## tetragonal ordered Sr0.75Ca0.25FeO3 in P4/mmm, substitutional zinc impurity at the iron site, substituted fraction x = 1/8
HSE06 results
density of states within about 0.4 eV of the Fermi level: 0.059 states/eV per atom
spin polarisation near the Fermi level: 92.49 %
net spin moment of the cell: 26 μB
largest spin moment on one atom: 3.617 μB

## CaRhGeSi2 in I4mm, neutral Ca vacancy, 25-atom cell
vdW-DF-cx results
density of states within about 0.4 eV of the Fermi level: 0.424 states/eV per atom